The (100) surface of YAlO3 in Pnma (10.7 Å film) was studied in HSE06@PBE, where its E_vac − E_VBM equals 7.57 eV. A film with its surfaces parallel to the (110) planes of caesium iodide (CsI) (approx. thickness 11 Å, Tl instead of the outermost Cs) was studied in HSEsol, where its E_vac − E_VBM equals 6.44 eV. The (11-20) surface of rhombohedral ordered SnSe0.5Te0.5 in R-3m, rhombohedral (film thickness 8.7 Å) was studied in HSEsol, where its E_vac − E_VBM equals 4.80 eV. The (11-20) surface of trigonal Ge5Si2C in P3m1, trigonal (film thickness 7.5 Å) was studied in GGA-PBE, where its E_vac − E_VBM equals 4.58 eV. Within PBE+D3(BJ), an isolated sheet of monoclinic ordered Si1.5Ge0.5CO2 in C2, monoclinic (2-layer stack) (remark: doubtful) is found to have an E_vac − E_VBM of 6.20 eV. The (11-20) surface of hexagonal zinc monoselenide (film thickness 7.9 Å) was studied in PBE0@PBE, where its E_vac − E_VBM equals 6.92 eV. When ZnSe (phase not stated) is measured, the ionisation energy is 6.82 eV (photothreshold). Within HSE06@PBE, the (110) surface of stishovite (SiO2) in P42/mnm (14.8 Å film) is found to have an E_vac − E_VBM of 9.26 eV. In the lab, SiO2 (amorphous) shows an ionisation energy of 9.4 eV. An isolated sheet of trigonal ordered SnSe0.25S1.75 in P3m1, trigonal (2-layer stack) was studied in PBE+D3(BJ) (remark: doubtful), where its E_vac − E_VBM equals 6.44 eV.